formula; system; method; remark; result
oxygen vacancy with an added hydrogen atom near the interface of amorphous Al2O3 deposited on β-Ga2O3(-201); 5.0 Å into the a-Al2O3 from interface 1; HISS; "one site in one model; the passivant doesn't stay bonded at the defect; the same calculation in HSE06 missed its lab check"; ε(+3/+1) above the β-Ga2O3 valence band maximum 3.87 eV
near-interface O vacancy in a-SiO2/β-Ga2O3(-201); z = 3.0 Å into a-SiO2 (z = 0 at interface 1), bonding neighbors: 2 Si; r2SCAN meta-GGA; "one site in one model; a metastable level in HSE06; the same calculation in HSE06 missed its lab check"; ε(+1/0) above the β-Ga2O3 valence band maximum 0.80 eV